PBE predicts that HfO2 (P42/nmc) has a lattice constant a of 3.589 Å, a lattice constant c of 5.229 Å, a density of 10.38 g/cm³, a mean distance to the nearest neighbour of 2.064 Å, a shortest distance from O to its first shell of neighbours of 2.064 Å and a longest distance from O to its first shell of neighbours of 2.064 Å. In experiments on HfO2 (phase not stated), the density is 10.108 g/cm³ (X-ray diffraction).
LDA gives CoNi3Sn4 (R3) an energy of formation of -0.09 eV per atom.
PBEsol gives RbNbWO6 (Imma) (on the lattice of CsNbWO6) a mean distance to the nearest neighbour of 2.050 Å and a mean distance from the Rb site to its 18 nearest neighbours of 3.581 Å.
rigid-ion Morse (force field) predicts that Ba3ZrSn2O9 (P4/mmm) (+0.5% uniaxial strain along [001]) has a volume of 14.3 Å³ per atom.